Calculated properties

Crystal, System, Theory, Remark, Result
a shorted capacitor of polar (Pca21) Hf0.5Zr0.5O2 (111) between Ru(0001) electrodes, "6 cation planes thick, ordered alloy, hcp Ru strained to fit the film, abrupt single-domain model, polarization counted from cubic fluorite, with 1/2 H added for each outermost cation at its top interface, polarized away from the top interface, at the interface that the polarization points toward", r²SCAN+rVV10, not checked against measurements, distance from the film's outermost cations to the electrode's first plane 2.80 Å; buckling of the electrode's first plane 0.16 Å; Bader charge of the nearer half of the electrode -0.75 e/nm²; mean Bader charge of the film's outermost O -1.27 e; greatest height of the film's O beyond its outermost cations 0.80 Å
wurtzite ZnO(0001) film sandwiched between N-terminated TaN(111) electrodes under short-circuit conditions, "8 cation planes thick, rock-salt TaN strained to fit the film, abrupt single-domain model, at the interface that the polarization points toward", r²SCAN+rVV10, not checked against measurements; an electrode reconstructed, distance from the film's outermost cations to the electrode's first plane 2.00 Å; buckling of the electrode's first plane 0.00 Å; Bader charge of the nearer half of the electrode -1.77 e/nm²; mean Bader charge of the film's outermost O -1.26 e; greatest height of the film's O beyond its outermost cations -0.65 Å
short-circuited CoSi2(001)/HfO2(001)/CoSi2(001) capacitor with a ferroelectric Pca2_1 film and Co-terminated electrodes, "8 cation planes thick, fluorite-type CoSi2 strained to fit the film, abrupt single-domain model, polarization counted from cubic fluorite, at the interface that the polarization points toward", r²SCAN+rVV10, not checked against measurements; the electrode is strained by up to 5.6%, distance from the film's outermost cations to the electrode's first plane 1.77 Å; buckling of the electrode's first plane 0.00 Å; Bader charge of the nearer half of the electrode -2.12 e/nm²; mean Bader charge of the film's outermost O -1.27 e; greatest height of the film's O beyond its outermost cations 0.01 Å
wurtzite AlN(0001) film sandwiched between Ti-terminated TiC(111) electrodes under short-circuit conditions, "8 cation planes thick, rock-salt TiC strained to fit the film, abrupt single-domain model, at the interface that the polarization points toward", r²SCAN+rVV10, not checked against measurements; the film reconstructed here, distance from the film's outermost cations to the electrode's first plane 2.35 Å; buckling of the electrode's first plane 0.00 Å; Bader charge of the nearer half of the electrode 3.89 e/nm²; mean Bader charge of the film's outermost N -2.42 e; greatest height of the film's N beyond its outermost cations -0.64 Å
"shorted BaTiO3 FeCAP (P4mm phase, (001) orientation) with SrO-terminated SrRuO3(001) on both sides", "21 cation planes thick, ending in TiO2, cubic perovskite SrRuO3 strained to fit the film, abrupt single-domain model, at the interface that the polarization points toward", r²SCAN+rVV10, not checked against measurements, distance from the film's outermost cations to the electrode's first plane 1.88 Å; buckling of the electrode's first plane 0.09 Å; Bader charge of the nearer half of the electrode 0.87 e/nm²; mean Bader charge of the film's outermost O -1.31 e; greatest height of the film's O beyond its outermost cations -0.06 Å
short-circuited V(110)/Pca2_1-Hf0.5Zr0.5O2(001)/V(110) heterostructure, "8 cation planes thick, ordered alloy, bcc V strained to fit the film, abrupt single-domain model, polarization counted from cubic fluorite, at the interface that the polarization points toward", r²SCAN+rVV10, not checked against measurements; the film reconstructed here, distance from the film's outermost cations to the electrode's first plane 2.49 Å; buckling of the electrode's first plane 0.39 Å; Bader charge of the nearer half of the electrode 3.23 e/nm²; mean Bader charge of the film's outermost O -1.37 e; greatest height of the film's O beyond its outermost cations 1.22 Å
a shorted capacitor of wurtzite GaN (0001) between RuAl(110) electrodes, "8 cation planes thick, CsCl-type RuAl strained to fit the film, abrupt single-domain model, at the interface that the polarization points toward", r²SCAN+rVV10, not checked against measurements; the electrode is strained by up to 7.6%; the film reconstructed here, distance from the film's outermost cations to the electrode's first plane 2.44 Å; buckling of the electrode's first plane 0.37 Å; Bader charge of the nearer half of the electrode -0.85 e/nm²; mean Bader charge of the film's outermost N -1.56 e; greatest height of the film's N beyond its outermost cations -0.68 Å
shorted MIM structure with TiN(001) plates and a (001)-oriented P4mm PbTiO3 insulator, "17 cation planes thick, ending in TiO2, rock-salt TiN strained to fit the film, abrupt single-domain model, at the interface that the polarization points toward", r²SCAN+rVV10, not checked against measurements; the electrode is strained by up to 8.1%, distance from the film's outermost cations to the electrode's first plane 2.07 Å; buckling of the electrode's first plane 0.29 Å; Bader charge of the nearer half of the electrode 2.22 e/nm²; mean Bader charge of the film's outermost O -1.30 e; greatest height of the film's O beyond its outermost cations -0.07 Å
short-circuited Mo(110)/Pca2_1-Hf0.5Zr0.5O2(001)/Mo(110) heterostructure, "8 cation planes thick, ordered alloy, bcc Mo strained to fit the film, abrupt single-domain model, polarization counted from cubic fluorite, with 1/2 O removed and 1/2 F added for each outermost cation at its top interface, polarized away from the top interface, at the interface that the polarization points away from", r²SCAN+rVV10, not checked against measurements, distance from the film's outermost cations to the electrode's first plane 2.89 Å; buckling of the electrode's first plane 0.36 Å; Bader charge of the nearer half of the electrode 1.47 e/nm²; mean Bader charge of the film's outermost F -0.80 e; mean Bader charge of the film's outermost O -1.26 e; greatest height of the film's F beyond its outermost cations 1.11 Å
"shorted HfO2 FeCAP (Pca21 phase, (001) orientation) with CoAl(110) on both sides", "8 cation planes thick, CsCl-type CoAl strained to fit the film, abrupt single-domain model, polarization counted from cubic fluorite, at the interface that the polarization points toward", r²SCAN+rVV10, not checked against measurements; the electrode is strained by up to 7.3%; the film reconstructed here, distance from the film's outermost cations to the electrode's first plane 2.43 Å; buckling of the electrode's first plane 0.99 Å; Bader charge of the nearer half of the electrode -1.14 e/nm²; mean Bader charge of the film's outermost O -1.32 e; greatest height of the film's O beyond its outermost cations 0.51 Å
a shorted capacitor of polar (Pca21) ZrO2 (001) between Mo(110) electrodes, "8 cation planes thick, bcc Mo strained to fit the film, abrupt single-domain model, polarization counted from cubic fluorite, at the interface that the polarization points away from", r²SCAN+rVV10, not checked against measurements, distance from the film's outermost cations to the electrode's first plane 2.79 Å; buckling of the electrode's first plane 0.28 Å; Bader charge of the nearer half of the electrode 3.06 e/nm²; mean Bader charge of the film's outermost O -1.25 e; greatest height of the film's O beyond its outermost cations 1.49 Å
wurtzite Al0.67Sc0.33N(0001) film sandwiched between Ir-terminated IrAl(001) electrodes under short-circuit conditions, "8 cation planes thick, ordered alloy with zigzag chains of the rarer cation, CsCl-type IrAl strained to fit the film, abrupt single-domain model, at the interface that the polarization points toward", r²SCAN+rVV10, not checked against measurements; the electrode is strained by up to 5.7%, distance from the film's outermost cations to the electrode's first plane 2.05 Å; buckling of the electrode's first plane 0.16 Å; Bader charge of the nearer half of the electrode -5.69 e/nm²; mean Bader charge of the film's outermost N -2.11 e; greatest height of the film's N beyond its outermost cations -0.32 Å
short-circuited Co(0001)/Pca2_1-Hf0.5Zr0.5O2(111)/Co(0001) heterostructure, "6 cation planes thick, ordered alloy, hcp Co strained to fit the film, abrupt single-domain model, polarization counted from cubic fluorite, at the interface that the polarization points toward", r²SCAN+rVV10, not checked against measurements, distance from the film's outermost cations to the electrode's first plane 2.68 Å; buckling of the electrode's first plane 0.41 Å; Bader charge of the nearer half of the electrode -0.30 e/nm²; mean magnetic moment in the electrode's first plane 1.77 μB; mean Bader charge of the film's outermost O -1.31 e; greatest height of the film's O beyond its outermost cations 0.93 Å
parallel-plate capacitor of wurtzite-type Zn0.67Mg0.33O(0001) with both Al(111) plates grounded, "8 cation planes thick, ordered alloy with zigzag chains of the rarer cation, fcc Al strained to fit the film, single domain, at the interface that the polarization points toward", r²SCAN+rVV10, not checked against measurements; an electrode reconstructed; an interface reacted, distance from the film's outermost cations to the electrode's first plane 2.79 Å; buckling of the electrode's first plane 0.56 Å; Bader charge of the nearer half of the electrode 11.81 e/nm²; mean Bader charge of the film's outermost O -1.68 e; greatest height of the film's O beyond its outermost cations 2.02 Å
wurtzite AlN(0001) film sandwiched between Si-terminated CoSi2(111) electrodes under short-circuit conditions, "8 cation planes thick, fluorite-type CoSi2 strained to fit the film, abrupt single-domain model, at the interface that the polarization points toward", r²SCAN+rVV10, not checked against measurements; an electrode reconstructed, distance from the film's outermost cations to the electrode's first plane 2.22 Å; buckling of the electrode's first plane 0.08 Å; Bader charge of the nearer half of the electrode -5.31 e/nm²; mean Bader charge of the film's outermost N -2.39 e; greatest height of the film's N beyond its outermost cations -0.57 Å
a shorted capacitor of tetragonal (P4mm) PbTiO3 (001) between Pt(001) electrodes, "17 cation planes thick, ending in TiO2, fcc Pt strained to fit the film, abrupt single-domain model, with Zr in place of all the outermost cations at its top interface, polarized away from the top interface, at the interface that the polarization points toward", r²SCAN+rVV10, not checked against measurements, distance from the film's outermost cations to the electrode's first plane 2.06 Å; buckling of the electrode's first plane 0.00 Å; Bader charge of the nearer half of the electrode -2.17 e/nm²; mean Bader charge of the film's outermost O -1.19 e; greatest height of the film's O beyond its outermost cations -0.43 Å
short-circuited Ti(0001)/Pca2_1-HfO2(001)/Ti(0001) heterostructure, "8 cation planes thick, hcp Ti strained to fit the film, abrupt single-domain model, polarization counted from cubic fluorite, at the interface that the polarization points toward", r²SCAN+rVV10, not checked against measurements; the film reconstructed here, distance from the film's outermost cations to the electrode's first plane 2.52 Å; buckling of the electrode's first plane 0.58 Å; Bader charge of the nearer half of the electrode 6.51 e/nm²; mean Bader charge of the film's outermost O -1.40 e; greatest height of the film's O beyond its outermost cations 1.47 Å
a shorted capacitor of wurtzite Ga0.67Sc0.33N (0001) between N-ended MoN(0001) electrodes, "8 cation planes thick, ordered alloy with zigzag chains of the rarer cation, NiAs-type MoN strained to fit the film, abrupt single-domain model, at the interface that the polarization points away from", r²SCAN+rVV10, not checked against measurements; an electrode reconstructed, distance from the film's outermost cations to the electrode's first plane 2.23 Å; buckling of the electrode's first plane 0.19 Å; Bader charge of the nearer half of the electrode -1.87 e/nm²; mean Bader charge of the film's outermost N -1.19 e; greatest height of the film's N beyond its outermost cations 0.80 Å
short-circuited RuAl/BaTiO3/RuAl (001) heterostructure with Ru-terminated RuAl and with BaTiO3 in the tetragonal P4mm phase, "17 cation planes thick, ending in TiO2, CsCl-type RuAl strained to fit the film, abrupt single-domain model, at the interface that the polarization points away from", r²SCAN+rVV10, not checked against measurements; the electrode is strained by up to 5.9%, distance from the film's outermost cations to the electrode's first plane 2.10 Å; buckling of the electrode's first plane 0.00 Å; Bader charge of the nearer half of the electrode 1.38 e/nm²; mean Bader charge of the film's outermost O -1.18 e; greatest height of the film's O beyond its outermost cations 0.05 Å
a shorted capacitor of tetragonal (P4mm) PbTiO3 (001) between VN(001) electrodes, "17 cation planes thick, ending in TiO2, rock-salt VN strained to fit the film, abrupt single-domain model, at the interface that the polarization points toward", r²SCAN+rVV10, not checked against measurements; the electrode is strained by up to 5.3%, distance from the film's outermost cations to the electrode's first plane 1.97 Å; buckling of the electrode's first plane 0.23 Å; Bader charge of the nearer half of the electrode -0.14 e/nm²; mean Bader charge of the film's outermost O -1.27 e; greatest height of the film's O beyond its outermost cations -0.13 Å
wurtzite Ga0.67Sc0.33N(0001) film sandwiched between Nb-terminated NbN(111) electrodes under short-circuit conditions, "8 cation monolayers, zigzag-chain minority-cation order, rs-NbN epitaxially strained to the film, abrupt interfaces, single-domain state, values for the interface that P points away from", r²SCAN+rVV10, not checked against measurements; the electrode is strained by up to 6.2%, distance from the film's outermost cations to the electrode's first plane 2.68 Å; buckling of the electrode's first plane 0.07 Å; Bader charge of the nearer half of the electrode 4.40 e/nm²; mean Bader charge of the film's outermost N -1.69 e; greatest height of the film's N beyond its outermost cations 0.61 Å
a shorted capacitor of tetragonal (P42/nmc) Hf0.5Zr0.5O2 (100) between Ti-ended TiN(111) electrodes, "8 cation planes thick, ordered alloy, clamped to the polar phase's lattice, pseudocubic indices, fourfold axis in the plane along the polar phase's long axis, rock-salt TiN strained to fit the film, abrupt single-domain model, at the wider of its two interfaces", r²SCAN+rVV10, not checked against measurements, distance from the film's outermost cations to the electrode's first plane 2.64 Å; buckling of the electrode's first plane 0.20 Å; Bader charge of the nearer half of the electrode 5.76 e/nm²; mean Bader charge of the film's outermost O -1.41 e; greatest height of the film's O beyond its outermost cations 1.52 Å
parallel-plate capacitor of wurtzite-type Al0.67Sc0.33N(0001) with both Ta(110) plates grounded, "8 cation planes thick, ordered alloy with zigzag chains of the rarer cation, bcc Ta strained to fit the film, single domain, at the interface that the polarization points away from", r²SCAN+rVV10, not checked against measurements; the electrode is strained by up to 5.2%; an interface reacted, distance from the film's outermost cations to the electrode's first plane 2.42 Å; buckling of the electrode's first plane 0.56 Å; Bader charge of the nearer half of the electrode 7.10 e/nm²; mean Bader charge of the film's outermost N -2.02 e; greatest height of the film's N beyond its outermost cations 3.46 Å
wurtzite Al0.67Sc0.33N(0001) film sandwiched between V-terminated VN(111) electrodes under short-circuit conditions, "8 cation monolayers, zigzag-chain minority-cation order, rs-VN epitaxially strained to the film, abrupt interfaces, single-domain state, values for the interface that P points away from", r²SCAN+rVV10, not checked against measurements; an electrode reconstructed, distance from the film's outermost cations to the electrode's first plane 2.35 Å; buckling of the electrode's first plane 0.13 Å; Bader charge of the nearer half of the electrode 4.86 e/nm²; mean Bader charge of the film's outermost N -2.13 e; greatest height of the film's N beyond its outermost cations 0.84 Å